GGA-PBEsol predicts that a neutral lanthanum-on-palladium antisite defect in LaPdAuSn<sub>2</sub> [P-1, #2] (30-atom supercell) has a DOS within ~0.4 eV of E<sub>F</sub> of 0.450 states/eV per atom.
r²SCAN predicts that a copper-on-nickel substitution (site 3 of 3) in NbNi<sub>7</sub> [P-6m2, #187] (on 1 of 21 sublattice sites) has a DOS within ~0.4 eV of E<sub>F</sub> of 1.245 states/eV per atom.
MS1 gives a neutral gold vacancy (next to 5 Au and 7 Cu) in Au<sub>5</sub>Cu<sub>7</sub> [C2/m, #12] (36-atom supercell) a DOS within ~0.4 eV of E<sub>F</sub> of 0.307 states/eV per atom.
GGA-PBEsol gives a neutral aluminum vacancy in PtCu<sub>2</sub>Al [P4/mmm, #123] (32-atom supercell) a DOS within ~0.4 eV of E<sub>F</sub> of 0.314 states/eV per atom.
BLYP gives LaLu<sub>3</sub>Co<sub>2</sub>Sn<sub>5</sub> [Cm, #8] a DOS within ~0.4 eV of E<sub>F</sub> of 0.607 states/eV per atom.
r²SCAN gives a neutral Y vacancy in Y2ZrZn3 [P-3m1] (36-atom cell) a DOS within ~0.4 eV of E<sub>F</sub> of 0.882 states/eV per atom.
rev-vdW-DF2 gives Pb<sub>3</sub>GeSe<sub>6</sub> [Pm, #6] a DOS within ~0.4 eV of E<sub>F</sub> of 0.357 states/eV per atom.
SG4 gives Pd substituting for Cu (site 2 of 3) in MoCu5 [P4/mmm] (1 in 45) (remark: doubtful) a DOS within ~0.4 eV of E<sub>F</sub> of 0.487 states/eV per atom.
GGA-PBEsol predicts that LaY<sub>6</sub>LuSi<sub>8</sub> [Cm, #8] has a DOS within ~0.4 eV of E<sub>F</sub> of 0.606 states/eV per atom, a polycrystalline shear modulus in the Voigt-Reuss-Hill approximation of 62.07 GPa, a Hill-averaged Young's modulus of 151.3 GPa, an ω<sub>max</sub>(Γ) of the simulation cell of 361.9 cm-1, a LaY<sub>3</sub>Si<sub>4</sub>–Y<sub>3</sub>LuSi<sub>4</sub> mixing energy (Cm endmembers as reference) of -2.145 meV/atom and a Poisson's ratio (Voigt–Reuss–Hill average) of 0.219.
GGA-PBEsol predicts that an oxygen-on-nitrogen substitution in Zr<sub>3</sub>InN [Cmcm, #63] (on 1 of 6 sublattice sites) has a DOS within ~0.4 eV of E<sub>F</sub> of 0.589 states/eV per atom.
GGA-PBEsol predicts that a mercury-on-gallium substitution (site 3 of 3) in YCu<sub>6</sub>Ga<sub>6</sub> [C2/m, #12] (on 1 of 12 sublattice sites) has a DOS within ~0.4 eV of E<sub>F</sub> of 0.266 states/eV per atom.
HSE predicts that Y2TeSe [R3m] (remark: doubtful: the average over energy may be far from the value at the Fermi level itself, and can even change the other way) has a DOS within ~0.4 eV of E<sub>F</sub> of 0.287 states/eV per atom.
vdW-DF2 predicts that VNi<sub>2</sub>Ga [Fm-3m, #225] has a DOS within ~0.4 eV of E<sub>F</sub> of 1.004 states/eV per atom.
HSE predicts that a selenium-on-tellurium substitution (site 2 of 2) in Y<sub>3</sub>SnTe<sub>2</sub> [C2/c, #15] (on 1 of 12 sublattice sites) has a DOS within ~0.4 eV of E<sub>F</sub> of 0.271 states/eV per atom.
r²SCAN gives a neutral lanthanum vacancy in LaAg<sub>3</sub>In<sub>2</sub> [P6<sub>3</sub>/mmc, #194] (36-atom supercell) (remark: doubtful) a DOS within ~0.4 eV of E<sub>F</sub> of 0.435 states/eV per atom.
GGA-PBEsol predicts that a palladium-on-gold substitution in Y<sub>2</sub>AuZn [P4/mmm, #123] (on 1 of 8 sublattice sites) has a DOS within ~0.4 eV of E<sub>F</sub> of 0.709 states/eV per atom.
r²SCAN gives TiMoTaC<sub>3</sub> [C2/m, #12] a DOS within ~0.4 eV of E<sub>F</sub> of 0.376 states/eV per atom.
r2SCAN+rVV10 gives Nb<sub>5</sub>Fe [C2/m, #12] a DOS within ~0.4 eV of E<sub>F</sub> of 0.950 states/eV per atom, a spin polarisation near the Fermi level of -4.05 % and a maximum local spin moment of 2.071 μ_B.
DFT-LDA gives MoSiC<sub>2</sub> [P-4m2, #115] a DOS within ~0.4 eV of E<sub>F</sub> of 0.656 states/eV per atom.
r2SCAN+SOC gives VIr<sub>2</sub>Al<sub>8</sub> [Immm, #71] a DOS within ~0.4 eV of E<sub>F</sub> of 0.177 states/eV per atom.
r2SCAN+D3(BJ)-ATM+SOC predicts that a neutral La vacancy (site 2 of 2) in CaLa3Se4 [Cmmm] (32-atom cell) has a DOS within ~0.4 eV of E<sub>F</sub> of 0.467 states/eV per atom.
GGA-PBEsol gives a germanium-on-silicon substitution in A15 W<sub>3</sub>Si (12.5% Ge doping) a DOS within ~0.4 eV of E<sub>F</sub> of 0.438 states/eV per atom.
GGA-PBEsol gives Ag substituting for Cu in CuTi2Te4 [I41/amd] (1 in 4) a DOS within ~0.4 eV of E<sub>F</sub> of 0.693 states/eV per atom, a spin polarisation near the Fermi level of 20.96 %, a total spin magnetic moment of the cell of 2.327 μ_B and a maximum local spin moment of 0.315 μ_B.
r²SCAN gives a neutral N-on-C antisite in Zr7C2N5 [C2/m] (42-atom cell) a DOS within ~0.4 eV of E<sub>F</sub> of 0.282 states/eV per atom.